Calculated properties

crystal; space group; method; result
Sr2GeSe2S2; Ama2; r²SCAN+rVV10; "single-crystal elastic constant C11 68.2 GPa; single-crystal elastic constant C12 20.9 GPa; single-crystal elastic constant C13 32.9 GPa; single-crystal elastic constant C22 57.6 GPa; single-crystal elastic constant C23 23.9 GPa; single-crystal elastic constant C33 82.5 GPa"
Y4Ir4Ga; C2/m; DFT (r2SCAN); "single-crystal elastic constant C11 162 GPa; single-crystal elastic constant C12 93.7 GPa; single-crystal elastic constant C13 113 GPa; single-crystal elastic constant C22 168 GPa; single-crystal elastic constant C23 106 GPa; single-crystal elastic constant C33 159 GPa"
YPt5Si; P4/mmm; DFT (r2SCAN); "single-crystal elastic constant C11 290 GPa; single-crystal elastic constant C12 188 GPa; single-crystal elastic constant C13 138 GPa; single-crystal elastic constant C33 319 GPa; single-crystal elastic constant C44 64.4 GPa; single-crystal elastic constant C66 129 GPa"
AlTa2Te4; P21/c; r²SCAN+rVV10; single-crystal elastic constant C46 2.0 GPa